First-principles data

reaction Ru(Me-amd)* + H* → Ru* + HMe-amd* on Ru(10-15), HMe-amd: N,N'-dimethylacetamidine, Me-amd: N,N'-dimethylacetamidinate | rev-vdW-DF2 (remark: this method missed its lab check; the saddle is only one stage's, and another may be higher; DFT didn't follow the whole path) | activation barrier from reactants adsorbed at infinite separation 1.61 eV